Computed values

tetragonal CeCoGe [P4/nmm] was studied in r2SCAN, where its d ln μ/d ln V of the magnetic moment μ equals 1.23 and its incompressibility K equals 70.6 GPa.

rhombohedral Mn3FeS6 [R-3] was studied in r2SCAN, where its d ln μ/d ln V of the magnetic moment μ equals 0.53 and its incompressibility K equals 55.3 GPa.

Within r2SCAN, TiMnRh4Zn2 [P4/mmm] is found to have a d ln μ/d ln V of the magnetic moment μ of 0.57 and an incompressibility K of 197 GPa.

monoclinic MoSbO5 [P21/c] was studied in r²SCAN+U, where its d ln μ/d ln V of the magnetic moment μ equals 0.17 and its incompressibility K equals 96.6 GPa.

TiNi2In5 [I4/mmm] was studied in r2SCAN, where its d ln μ/d ln V of the magnetic moment μ equals 22.0 and its incompressibility K equals 93.1 GPa.

cubic HfMn4Ga [F-43m] was studied in r2SCAN, where its d ln μ/d ln V of the magnetic moment μ equals 1.99 and its incompressibility K equals 77.7 GPa.

Within r2SCAN, tetragonal Y4CoIn3 [P4/mmm] is found to have a d ln μ/d ln V of the magnetic moment μ of 0.52 and an incompressibility K of 64.7 GPa.

Within r²SCAN+U, orthorhombic ordered Ba0.5Sr3.5MnTi3O12 [Amm2] is found to have a d ln μ/d ln V of the magnetic moment μ of 0.47 and an incompressibility K of 182 GPa.

Within r2SCAN, tetragonal AgMnOTe [P4/nmm] is found to have a d ln μ/d ln V of the magnetic moment μ of 0.22 and an incompressibility K of 56.5 GPa.

rhombohedral NiTa8C4S8 [R-3m] was studied in r2SCAN, where its d ln μ/d ln V of the magnetic moment μ equals 0.19 and its incompressibility K equals 102 GPa.

Within r2SCAN, trigonal Sc7Hf2 [P-31m] is found to have a d ln μ/d ln V of the magnetic moment μ of 0.15 and an incompressibility K of 61.0 GPa.

Within r2SCAN, tetragonal Na2Gd2Ti3O10 [I4/mmm] is found to have a d ln μ/d ln V of the magnetic moment μ of 0.01 and an incompressibility K of 135 GPa.

Within r2SCAN, orthorhombic V2RuPt [Cmmm] is found to have a d ln μ/d ln V of the magnetic moment μ of 6.53 and an incompressibility K of 244 GPa.

Within r2SCAN, tetragonal Zr2TiSi2 [P4/mbm] is found to have a d ln μ/d ln V of the magnetic moment μ of 2.40 and an incompressibility K of 140 GPa.

Y2CoPt [Amm2] was studied in r2SCAN, where its d ln μ/d ln V of the magnetic moment μ equals 1.11 and its incompressibility K equals 80.4 GPa.

monoclinic FeIrAs4 [P2/m] was studied in r2SCAN, where its d ln μ/d ln V of the magnetic moment μ equals 2.50 and its incompressibility K equals 141 GPa.

rhombohedral Mg2FeCo3 [R-3m] was studied in r2SCAN, where its d ln μ/d ln V of the magnetic moment μ equals 0.51 and its incompressibility K equals 121 GPa.

Within r2SCAN, tetragonal TaCrRh6 [P4/mmm] is found to have a d ln μ/d ln V of the magnetic moment μ of 1.36 and an incompressibility K of 257 GPa.

tetragonal HfTa3Mn4 [P4/mmm] was studied in r2SCAN, where its d ln μ/d ln V of the magnetic moment μ equals 19.0 and its incompressibility K equals 226 GPa.

trigonal PbRhTeO6 [P-31c] was studied in r2SCAN, where its d ln μ/d ln V of the magnetic moment μ equals 1.63 and its incompressibility K equals 82.6 GPa.

CoNi2CuN [P4/mmm] was studied in r2SCAN, where its d ln μ/d ln V of the magnetic moment μ equals 0.90 and its incompressibility K equals 213 GPa.

tetragonal Y5Mg [P4/mmm] was studied in r2SCAN, where its d ln μ/d ln V of the magnetic moment μ equals 0.39 and its incompressibility K equals 40.6 GPa.

Within r2SCAN, orthorhombic LaCoZn2 [Cmcm] is found to have a d ln μ/d ln V of the magnetic moment μ of 1.80 and an incompressibility K of 72.8 GPa.

trigonal CoGa2Se4 [P-3m1] was studied in r²SCAN+rVV10, where its d ln μ/d ln V of the magnetic moment μ equals 0.47 and its incompressibility K equals 38.4 GPa.